DFT results

Q: What does r2SCAN give for the (0 1 0) face of MnNi₂P₂Sc in Pmc2₁ (film thickness 20.6 Å) (remark: doubtful: it includes the strain energy of another functional's geometry)?
A: The surface energy per unit area is 1.86 J/m2.

Q: What does HSE06@PBE give for a neutral Be interstitial in Be4TeSe3 in P-43m (32-atom cell)?
A: The calculated widest band gap in the vicinity of the Fermi level is 1.343 eV and the calculated electronic gap between occupied and empty levels is 1.343 eV.

Q: What does PBEsol give for a sheet of Bi₂InSbTe₆ (remark: doubtful)?
A: The CBM depth below vacuum is 4.53 eV.

Task: estimate the PBEsol result for the (1 0 0) face of scandium orthotantalate (ScTaO₄) in I-4m2 (film thickness 5.9 Å).
Answer: ionization potential (IP) 6.34 eV

Task: estimate the r2SCAN result for Ag on the Si site in hafnium(IV) silicate (HfSiO₄) in F-43m (sublattice concentration 1/4) (remark: doubtful: it includes the strain energy of another functional's geometry).
Answer: energy of substitution 12.84 eV

Q: What does PBE give for a neutral Mo antisite on the W site in ordered W₀.₂₅Mo₀.₇₅N in P-3m1 (32-atom supercell, elemental reference states) (remark: doubtful: it includes the strain energy of another functional's geometry)?
A: The ΔE_f is -0.62 eV.

Q: What does PBE give for the (11-20) surface of PtAs2 in P-3m1 (5.4 Å film)?
A: The surface energy per unit area is 0.80 J/m2.

Q: What does SCAN give for a sheet of CdI2-type platinum(IV) selenide (1L) (remark: doubtful: it includes the strain energy of another functional's geometry)?
A: The enthalpy of formation is -0.50 eV/atom.

Q: What does TPSS give for the (1 1 0) face of chalcopyrite zinc silicon diphosphide in I-42d (film thickness 17.2 Å)?
A: The calculated band gap is 1.00 eV.
Measurements on ZnSiP2 (chalcopyrite, I-42d) find a band gap of 2.13 eV (300 K, pseudodirect, undoped).

Q: What does PBEsol give for the (010) surface of SnGeSb2Te5 in Cm (12.2 Å film)?
A: The mean nearest-neighbour distance is 2.829 angstrom, the film thickness (nucleus to nucleus) is 9.953 angstrom and the minimum atomic pair distance r_min is 2.766 angstrom.

Task: estimate the PBEsol result for the (001) surface of Nb in Im-3m (14.7 Å film).
Answer: DOS within ~0.2 eV of E_F 1.163 states/eV per atom

Q: What does PBE give for P on the O site (5-fold site) in H₂NaO₂Rb in Pm (at a (001) biaxial strain of +1% (ordered structure's axes), site fraction 1/12)?
A: The lattice parameter a is 4.339 angstrom, the b-axis length is 4.171 angstrom, the cell parameter along the c axis is 6.368 angstrom, the ⟨d_NN⟩ at the dopant site is 1.432 angstrom and the volume change per atom is 4.523 %.

Q: What does PBEsol give for Al₈TaTi in P2/m?
A: The DOS within ~0.4 eV of E_F is 0.551 states/eV per atom.

Q: What does PBEsol give for the (1 1 0) face of PtSiZr in F-43m (film thickness 4.3 Å)?
A: The mean nearest-neighbour distance is 2.466 angstrom, the film thickness (nucleus to nucleus) is 2.386 angstrom and the minimum atomic pair distance r_min is 2.421 angstrom.

Task: estimate the PBEsol result for the (11-20) face of CdSSeZn in P3m1 (film thickness 6.0 Å).
Answer: ionization potential (IP) 5.94 eV

Q: What does revPBE give for titanium(IV) oxide(B)?
A: The calculated band gap is 2.69 eV.
Experiment gives it a band gap of 3.0 eV (TiO2 (B), n-type).